Simulation summary

Calculations on an In atom (with a share of the trapped electrons; neighbours O at 2.06, 2.11, 2.14 and 2.25 Å; nearest metal Ga at 2.77 Å; 1.98 Å from the defect) at an O vacancy (charge 0; the missing O was bonded to 2 In, 1 Ga and 1 Zn; nearest metals Ga at 1.5 Å, Zn at 1.8 Å, In at 2.0 Å, In at 2.5 Å and Zn at 3.3 Å) in InGaZnO4 quenched into the amorphous state at 3 K ps⁻¹ with r²SCAN (remark: not checked against measurements; a learned potential made the glass; with the core hole its sign may differ) yield an initial-state In 1s binding-energy shift (relative to its element's mean in the defect-free film) of 0.24 eV and an initial-state In 1s binding-energy shift (relative to the same atom without the defect) of 0.19 eV.

With r²SCAN, we obtain for an In atom (neighbours O at 2.06, 2.08, 2.12 and 2.25 Å; H at 1.81 Å; nearest metal In at 3.14 Å; 1.81 Å from the defect) at an O vacancy holding one H (charge -1; as H on metal; the missing O was bonded to 4 In; nearest metals In at 2.2 Å, In at 2.2 Å, In at 2.2 Å, In at 2.3 Å and In at 3.6 Å) in a-In–Ga–Zn–O with cation ratio In:Ga:Zn = 10:1:1 (remark: not checked against measurements; a learned potential made the glass; it may ionize in a larger cell; metals trap two of the electrons, and in HSE06 such forms are almost never as stable as charge +1; without the cell's charged background, about 0.2 eV higher per unit of positive charge; with the core hole its sign may differ) an initial-state In 1s binding-energy shift (relative to its element's mean in the defect-free film) of 0.13 eV and an initial-state In 1s binding-energy shift (relative to the same atom without the defect) of 0.04 eV.

Calculations on an In atom (bonded to 6 O; 2.73 Å from the defect) at interstitial H (charge +1; as a hydroxyl; nearest metals Zn at 2.4 Å, Zn at 2.5 Å, In at 2.6 Å, In at 2.7 Å and In at 2.9 Å) in amorphous indium-zinc oxide (2:1 In:Zn) with r²SCAN (remark: not checked against measurements; a learned potential made the glass; without the cell's charged background, about 0.2 eV higher per unit of positive charge; with the core hole its sign may differ) yield an initial-state In 1s binding-energy shift (relative to its element's mean in the defect-free film) of 0.07 eV and an initial-state In 1s binding-energy shift (relative to the same atom without the defect) of 0.37 eV.

Calculations on an In atom (bonded to 5 O and 1 H; to 5 O without the defect; 2.17 Å from the defect) at an O vacancy holding one H (charge +1; as H on metal; the missing O was bonded to 3 In and 1 Zn; nearest metals In at 1.9 Å, In at 2.5 Å, In at 2.5 Å, Zn at 2.6 Å and In at 3.3 Å) in amorphous In-Ga-Zn oxide (In:Ga:Zn = 5:1:3) with r²SCAN (remark: not checked against measurements; a learned potential made the glass; includes a lasting rearrangement of the glass; without the cell's charged background, about 0.2 eV higher per unit of positive charge; with the core hole its sign may differ) yield an initial-state In 1s binding-energy shift (relative to its element's mean in the defect-free film) of 0.22 eV and an initial-state In 1s binding-energy shift (relative to the same atom without the defect) of 0.11 eV.